Computed values

Sr2AuSn in Amm2
functional: MACE-MPA-0 (machine-learned potential)
remark: doubtful: it relaxed to a cell whose proportions differ from the given one's by over 8%
min. optical phonon freq. at Γ (imag. as negative): 52.98 cm⁻¹